Simulation summary

Zr2VCu3 (space group R-3m) / MVS / net spin moment 0.25 μB/atom